1. radium nickel fluoride (RaNiF₄) (Cmc2₁): r2SCAN+U formation energy per atom -3.2 eV per atom
2. RuIrPd intermetallic (P3m1): r²SCAN formation energy per atom 0.0 eV per atom
3. MnIn2VCl6 (P-1): r2SCAN+U formation energy per atom -1.3 eV per atom
4. Ti₅NbIn₄ intermetallic (P4/mmm): r²SCAN formation energy per atom -0.2 eV per atom
5. CaEuPb₂ intermetallic (P4/mmm): r²SCAN formation energy per atom -0.7 eV per atom
6. Sn₄AuTe₂Se (P2/m): r2SCAN+rVV10 formation energy per atom -0.2 eV per atom
7. Ba2Ca2Zn (I4/mmm): r²SCAN formation energy per atom -0.1 eV per atom
8. AgIn₂Bi intermetallic (R3m): r2SCAN+rVV10 formation energy per atom 0.1 eV per atom
9. Zn₂Rb₂Si₈O₁₉ (C2): r²SCAN formation energy per atom -2.8 eV per atom
10. praseodymium gadolinium aluminum oxide (Pr₃GdAl₄O₁₂) (R32): r²SCAN formation energy per atom -3.6 eV per atom
11. Nb₁₂In₃Ga intermetallic (Pmmm): r²SCAN formation energy per atom -0.1 eV per atom
12. Tl2HgPuCl6 (R3): r2SCAN+U formation energy per atom -1.5 eV per atom
13. LaY2Si6 (P6/mmm): r²SCAN formation energy per atom -0.6 eV per atom
14. cesium cadmium iodide (Cs₂Cd₃I₈) (Cm): r2SCAN+rVV10 formation energy per atom -1.0 eV per atom
15. NiSbO₂I (P2₁/m): r2SCAN+U+rVV10 formation energy per atom -1.0 eV per atom
16. CeTbEr2N4 (P2/m): r²SCAN formation energy per atom -1.9 eV per atom
17. Na₂Co(H₂P₂O₇)₂·4H₂O (P2₁/m): r2SCAN+U+rVV10 formation energy per atom -1.7 eV per atom
18. MgTiZn2 (P4/mmm): r²SCAN formation energy per atom -0.2 eV per atom
19. Mn4CoIrSi2 (P-4m2): r²SCAN formation energy per atom -0.4 eV per atom
20. C17H16INO2 (P21): r2SCAN+rVV10 formation energy per atom -0.1 eV per atom
21. Co₂ZnAl intermetallic (P4/mmm): r²SCAN formation energy per atom -0.2 eV per atom
22. PdAg₄Au₄ intermetallic (I4/mmm): r²SCAN formation energy per atom -0.1 eV per atom
23. FrRb₄Au₅ intermetallic (P4/mmm): r²SCAN formation energy per atom -0.3 eV per atom
24. MgCr₃S₆O₂₄ (R3): r2SCAN+U formation energy per atom -1.8 eV per atom
25. Sc₅Ru₄Hg intermetallic (P4/mmm): r²SCAN formation energy per atom -0.6 eV per atom
26. bismuth nickel telluride (BiNi₂Te₃) (C2/m): r2SCAN+rVV10 formation energy per atom -0.2 eV per atom
27. Sr3B2N4 (P212121): r²SCAN formation energy per atom -1.3 eV per atom
28. strontium silver antimonide (SrAg₂Sb₂) (P4/nmm): r2SCAN+rVV10 formation energy per atom -0.5 eV per atom
29. calcium scandium aluminum sulfide (Ca₂ScAlS₅) (Cmc2₁): r²SCAN formation energy per atom -2.0 eV per atom
30. Ru₂Ga₃ intermetallic (I4/mmm): r²SCAN formation energy per atom -0.3 eV per atom
31. barium palladium germanide (Ba₄Pd₃Ge) (Pmm2): r²SCAN formation energy per atom -0.6 eV per atom
32. potassium silver copper chloride (KAgCu₂Cl₄) (I222): r2SCAN+rVV10 formation energy per atom -1.0 eV per atom